Calculated properties

- Pb2InTe2Br [Immm]: r²SCAN+rVV10 energy above competing phases 42 meV/atom
- Zr$_{15}$Hf$_{4}$ScLiO$_{39}$ [P1, triclinic]: r2SCAN energy above competing phases 35 meV/atom
- BiBa$_{2}$RbO [P4/mmm, tetragonal]: r²SCAN+rVV10 (remark: with spin-orbit coupling) energy above competing phases 42 meV/atom
- Ti$_{15}$Sr$_{16}$PoO$_{48}$ [P$\bar{1}$, triclinic]: HSE06 (remark: with spin-orbit coupling) energy above competing phases 23 meV/atom
- SnGa$_{16}$Cd$_{15}$O$_{16}$N$_{16}$ [P1, triclinic]: HSE06 energy above competing phases 133 meV/atom
- α-SnO [P4/nmm, tetragonal]: r²SCAN+rVV10 (remark: with spin-orbit coupling) energy above competing phases 45 meV/atom
- NaY11Zr3TcO24 [P1]: r2SCAN energy above competing phases 95 meV/atom, cohesive energy 7.01 eV/atom
- Zr30BeIn4CBi18 [P31m]: r2SCAN energy above competing phases 20 meV/atom
- Ga$_{3}$Pt$_{4}$K [P4/mmm, tetragonal]: r²SCAN+rVV10 energy above competing phases 91 meV/atom, states at Fermi level 0.36 per eV per atom
- L21 CrCo$_{2}$Ge: r2SCAN energy above competing phases -3 meV/atom, states at Fermi level 0.49 per eV per atom